Calculated properties

* bilayer of one GaSe-type InS layer on one polar α-In2Se3-type In2S3 layer, 1×1 on 1×1 cells, the polar layer strained to fit, as the polar layer's dipole switches from away from GaSe-type InS to toward it: HSE06 on r2SCAN+rVV10 geometries (remark: not checked against measurements) change in the mean electrostatic potential at GaSe-type InS's atoms relative to the polar layer's 1.663 V